Computed values

r²SCAN run on (1 3 2) CdHg2SeTe2 surface (Imm2) finished: surface formation energy = 0.2 J/m2
r²SCAN run on (1 0 0) thiospinel Cr2MnS4 surface (remark: may be polar) finished: surface formation energy = 0.9 J/m2
r²SCAN run on (3 3 1) ordered InAs0.25P0.75 surface (P-43m) finished: surface formation energy = 0.8 J/m2
r2SCAN+rVV10 run on Hg2ZnTe3 (Cc), (010) surface finished: surface formation energy = 0.3 J/m2
r²SCAN run on (0 1 5) Ni2Tc surface (Immm), nonmagnetic calculation finished: surface formation energy = 2.7 J/m2
r²SCAN run on (11-23) TaZn2 surface (P63/mmc) finished: surface formation energy = 2.3 J/m2
r²SCAN run on (1 1 -1) HfO4Sn surface (P2/c) finished: surface formation energy = 1.5 J/m2
r2SCAN+rVV10 run on (1 5 1) Hg2TeY surface (Cmcm) finished: surface formation energy = 0.7 J/m2
r²SCAN run on (1 0 0) X1-Gd2O5Si surface finished: surface formation energy = 0.8 J/m2
r2SCAN+rVV10 run on Ta2NiAs (P21/m), (100) surface, no spin finished: surface formation energy = 2.2 J/m2
r²SCAN run on (1 1 3) BaInPd2Sn surface (P4/nmm) finished: surface formation energy = 0.8 J/m2
r²SCAN run on TlBa2NbO6 (C2/m), (010) surface finished: surface formation energy = 1.1 J/m2